bare Ru(0001) versus amorphous TiO2 with 4.1 OH per nm², initial uptake of bis(ethylcyclopentadienyl)ruthenium after the inhibitor 3-hexyne (100 Pa; a full layer wherever it stays), precursor at 10 Pa by transition-state theory on optB88-vdW//r²SCAN+rVV10 (no better than guessing on published processes) (remark: r2SCAN+rVV10 missed its lab check on sticking probabilities; first steps on ideal surfaces, not a film's selectivity; one patch of a glass that a learned potential made; this approach missed its lab check on selectivity; uptake on Ru(0001) is rough; uptake on TiO2 is rough) -> log10[uptake rate on Ru(0001) / uptake rate on TiO2] at 250 °C -5.6, log10[uptake rate on Ru(0001) / uptake rate on TiO2] at 350 °C -5.5
TiN(111) with a full monolayer of O at the next-layer N lattice sites and 1/3 ML H bonded to O, reaction O-H* + WF6 → O-WF5* + HF, supercell area of 0.93 nm² by r²SCAN+rVV10 -> dTS(H–F) of the bond formed in the reaction 0.95 Å, dTS(W–O) of the bond formed in the reaction 2.10 Å, O–H separation at the saddle point for the bond that breaks 1.64 Å, W–F separation at the saddle point for the bond that breaks 2.77 Å, lower bound on the imaginary frequency along the reaction coordinate at the transition state 78 cm^-1, ΔE_ZPE of the transition state with respect to the isolated reactants -0.04 eV